At the r2SCAN+rVV10 level, InAsSe (Pbam) shows a D_calc of 5.51 g cm⁻³, an E_hull (compound itself excluded from the hull) of 21 meV per atom and a cohesive energy (E_coh) of 3.24 eV atom⁻¹.